(110)-oriented Rb$_2$PdF$_3$Cl surface [Amm2], 3.5 Å film; r2SCAN+SOC; EA: 2.73 eV
(100)-oriented FeNi$_6$ surface [I4/mmm], 6.1 Å film; MACE-MPA-0 (machine-learned potential); E$_{surf}$: 2.81 J m-2
(110)-oriented Sr$_2$Ca$_2$Mg surface [I4/mmm], 5.9 Å film; DFT (PBEsol); E$_{surf}$: 0.47 J m-2
(11$\bar{2}$0)-oriented Ta$_4$GaGeC$_2$ surface [P$\bar{6}$m2], 4.7 Å film; r2SCAN+SOC (remark: doubtful); average DOS within approximately ±0.2 eV of the Fermi level: 0.335 states/eV per atom
(110)-oriented SrZrO$_3$ surface [C2/c], 11.1 Å film; MS-B86bl; calculated E$_g$: 2.63 eV
ZnTe [P6$_4$22], Mo$_{Zn}$ defect, 1 in 12; PBEsol+DMFT; largest local d moment surviving at long times in the paramagnet: 2.016 μ_B; largest instantaneous d-shell magnetic moment: 2.408 μ_B
Ca2Sb2O7 [Imma]; r2SCAN meta-GGA; ΔE$_f$: -2.42 eV/atom
CuGaBr$_4$ [I$\bar{4}$], Te$_{Br}$ defect, 1 in 20; HSE06 hybrid DFT; lattice constant a: 6.097 Å; cell parameter along the c axis: 10.61 Å; average distance from the dopant site to its 2 nearest neighbors: 2.515 Å; relative change in mean atomic volume: 0.910 %
BaIrAs2 [Cmcm], (001) surface, 6.8 Å film; r2SCAN meta-GGA; E$_{surf}$: 0.75 J m-2
YPtAg$_2$ [I4/mmm], neutral Pt$_{Y}$ defect, 36-atom cell, from the pure elements; DFT (PBEsol); ΔE$_f$: 3.08 eV
Hf$_4$NbC$_2$N$_3$ [I4mm], neutral V$_{C}$ defect (next to 2 Hf and 4 Nb), 50-atom cell, from the pure elements; DFT (PBEsol); ΔE$_f$: 0.74 eV
(10$\bar{1}$1)-oriented Co$_7$Pt$_6$ surface [R$\bar{3}$m], 8.1 Å film; r2SCAN meta-GGA; magnetic moment: 1.26 μ_B/atom
(11$\bar{2}$0)-oriented YbPt$_2$B surface [P6$_2$22], 6.2 Å film; DFT (PBEsol) (remark: doubtful); average DOS within approximately ±0.2 eV of the Fermi level: 3.393 states/eV per atom
BaLaS2F [P4/nmm], (100) surface, 4.2 Å film; HSEsol; EA: 2.91 eV
YWAs$_3$ [P2$_1$/m]; MACE-MPA-0 (machine-learned potential); ΔE$_f$: -0.13 eV/atom
HfCrFeAl [F-43m], (110) surface, 4.3 Å film; r2SCAN meta-GGA; magnetic moment: 1.25 μ_B/atom
(001)-oriented Au$_3$CuIn surface [P2$_1$/c], 16.6 Å film; r2SCAN+SOC (remark: doubtful: it includes the strain energy of another functional's geometry); E$_{surf}$: 0.96 J m-2
C40 TaSi$_2$ [P6$_4$22]; WC; average DOS within approximately ±0.4 eV of the Fermi level: 0.302 states/eV per atom
Nb$_5$Ir$_7$ [Pmm2], neutral V$_{Nb}$ defect (site 1 of 3), 24-atom cell, Ir-rich; HSE06 hybrid DFT (remark: doubtful: it includes the strain energy of another functional's geometry); ΔE$_f$: 1.30 eV
(001)-oriented W$_4$AlSe$_8$ surface [F$\bar{4}$3m], 10.1 Å film; r2SCAN meta-GGA; average DOS within approximately ±0.2 eV of the Fermi level: 0.357 states/eV per atom
Co3NiSi8 [C2/m], neutral Si vacancy (site 4 of 4), 36-atom cell; DFT (PBEsol); average outward breathing displacement of the defect's nearest neighbours: -0.023 Å; maximum displacement of a host atom from its unrelaxed position: 0.125 Å
Nb$_3$MoCu$_2$Al$_6$ [P3m1]; optB88-vdW; calculated E$_g$: 0.00 eV
(10$\bar{1}$0)-oriented ScCu$_3$Ga$_2$ surface [P6$_3$/mmc], 10.7 Å film; DFT-LDA; WF: 4.79 eV
Y4GaN3 [P63/mmc], neutral Y vacancy (6-fold site), 48-atom cell, from the pure elements; DFT (PBEsol); ΔE$_f$: 5.15 eV
ordered GaP$_{0.2}$As$_{0.8}$ [Imm2]; SevenNet-0 (machine-learned potential); lowest optical phonon frequency at Γ (imaginary shown as negative): 61.79 cm^-1
(11$\bar{2}$0)-oriented Au$_2$Cu$_2$Sn$_3$Bi surface [P3m1], 8.6 Å film; HSE06 hybrid DFT (remark: doubtful: it includes the strain energy of another functional's geometry); E$_{surf}$: 0.68 J m-2
Pd$_9$In$_2$Sb [P4/mmm], Cd$_{In}$ defect, 1 in 8; HSEsol; average DOS within approximately ±0.4 eV of the Fermi level: 0.388 states/eV per atom
(110)-oriented Fe$_2$CoPtB$_2$ surface [Fmm2], 3.7 Å film; DFT (PBEsol); magnetic moment: 1.02 μ_B/atom
Ti$_2$WRh, (110) thin film, about 9 Å thick; r2SCAN meta-GGA; WF: 4.48 eV
orthorhombic YMn4Si2 [No. 65], neutral manganese antisite on the silicon site, relative to the pure elements, supercell of 28 atoms; r2SCAN meta-GGA (remark: doubtful: a missing or small moment may come from starting with too little spin, or none); ΔE$_f$: 2.85 eV
(010)-oriented ordered CdS$_{0.75}$Te$_{0.25}$ surface [Cm], 4.2 Å film; BLYP; valence band maximum below the vacuum level: 5.66 eV
VSnS$_4$ [P2/c]; rVV10; cell volume per atom: 21.2 A^3/atom